First-principles data

Task: estimate the transition-state theory on HSE06-D3(BJ)//r2SCAN+rVV10 with a ωB97M-V cluster correction result for the reaction O-H* + WF6 → O-WF5* + HF (first ligand exchange) on dried amorphous SiO2, with strained, exposed Si and 1.4 free OH per nm² (cell area 1.45 nm²) (remark: r2SCAN+rVV10 missed its lab check on barriers; may bind too strongly, as part of the slab is held; one patch of a glass that a learned potential made).
Answer: log10 of the rate constant of crossing the barrier in s⁻¹ (from the adsorbed state, 100 °C) 0.8, log10 of the rate constant of crossing the barrier in s⁻¹ (from the adsorbed state, 200 °C) 3.1, log10 of the rate constant of crossing the barrier in s⁻¹ (from the adsorbed state, 300 °C) 4.6 and log10 of the rate constant of crossing the barrier in s⁻¹ (from the adsorbed state, 400 °C) 5.7

Task: estimate the hybrid DFT (HSE06) result for a complex of a substitutional lutetium impurity at the hafnium site and a substitutional lanthanum impurity at the hafnium site (LuHf–LaHf) in monoclinic hafnium oxide (P21/c, No. 14) (charge -1, spin 1/2, about C1 symmetry, nucleus: O with 3 Hf at 2.13 to 2.21 Å and 1 La at 2.43 Å, 4.45 Å from the atom with the most spin) (remark: this charge is never the stable one).
Answer: isotropic ¹⁷O hyperfine coupling a -3.24 MHz, axial ¹⁷O hyperfine coupling b (A∥ = a + 2b) -2.04 MHz, quadrupole coupling eQVzz/h of ¹⁷O 0.97 MHz, field-gradient asymmetry η 0.42, net spin on the atom (in its Voronoi cell) 0.011 electrons and net p spin on the atom (in its PAW sphere) 0.010 electrons